Task: estimate the r2SCAN + T-matrix and Boltzmann transport result for N at an interstitial site in alpha-aluminum oxide (charge -3, no free-carrier scattering, 1e20 defects/cm³, averaged over directions) (remark: this method missed its lab check on dopants that give free carriers; the defect's scattering is probably a little low).
Answer: lattice thermal conductivity κ_L at 300 K with the defect modeled as a massless force-constant perturbation 28.5 W m⁻¹ K⁻¹

Task: estimate the ωB97X-D3(BJ) result for gaseous AlFCl (name: chlorofluoroaluminium).
Answer: distance between Al and F 1.654 Å, distance between Al and Cl 2.098 Å and θ_Cl-Al-F 118 deg